{"compound": "W2MnSe2S4", "space_group": "#7", "method": "r2SCAN+rVV10", "B/G": 1.52, "longitudinal speed of sound [km s⁻¹]": 3.69, "transverse wave speed cT [km s⁻¹]": 2.19, "average elastic wave velocity vm [km s⁻¹]": 2.42, "Debye temperature θD [K]": 271, "glass limit of κ_lat [W/m·K]": 0.64}
{"compound": "IrLa2Sr", "space_group": "#166", "method": "r²SCAN", "Sr 4d PDOS at EF (states/eV/Sr atom)": 0.94, "La 5d PDOS at EF (states/eV/La atom)": 0.65, "La 4f PDOS at EF (states/eV/La atom)": 0.054, "Ir 5d PDOS at EF (states/eV/Ir atom)": 0.11}